Computed values

Crystal, System, Functional, Remark, Adsorption energy penalty vs. the clean surface (positive = weaker binding) [eV]
H2 on (CH3)3CN-precovered Mo(110) (2.9 (CH3)3CN/nm²), slab area 1.75 × 10⁻¹⁴ cm² per cell, optB88-vdW//rev-vdW-DF2, the same calculation in rev-vdW-DF2 missed its lab check on clean surfaces; an adsorbed state may be short-lived; it may split as it lands; the clean surface's cell may differ in width, 0.02
RuO4 adsorbed on Ru(0001) precovered with 5.9 NH per nm², 1.02 nm² cell, RPBE//rev-vdW-DF2, the same calculation in rev-vdW-DF2 missed its lab check on clean surfaces; an adsorbed state may be short-lived; it may split as it lands; a ligand has nearly left the adsorbed molecule, 0.93
Ir(EtCp)(cod) adsorbed on Ir(111) precovered with 5.6 NH per nm², "1.61 nm² cell, cod: 1,5-cyclooctadiene", RPBE//rev-vdW-DF2, the same calculation in rev-vdW-DF2 missed its lab check on clean surfaces; the layer has a lower arrangement that the search missed; the search may have missed a lower arrangement of the layer; it binds differently on the clean surface, 0.21
HCO adsorbed on Rh(111) with an Cl precoverage of 6.0 nm⁻², slab area 1.01 × 10⁻¹⁴ cm² per cell, rev-vdW-DF2, this method missed its lab check on clean surfaces; an adsorbed state may be short-lived, 0.29